Calculated properties

Q: What does PBEsol give for TiTaW (P3m1)?
A: The softest optical mode frequency at q = 0 (negative if unstable) is 138.9 cm^-1.

Task: estimate the HSE06 result for Ti_W in orthorhombic bismuth tungsten oxide (Bi2WO6) (Aea2) (1 in 4) (remark: doubtful: two programs disagree under PBEsol).
Answer: ΔE_sub 1.08 eV

Task: estimate the HSE06 result for PdPtGe (I-4m2).
Answer: calculated energy band gap 0.00 eV

Task: estimate the PBEsol result for Sc_Y in tetragonal Y-Cu-Ga compound YCu2Ga2 (I4/mmm) (1 in 5).
Answer: density of states within about 0.4 eV of the Fermi energy 0.492 states/eV per atom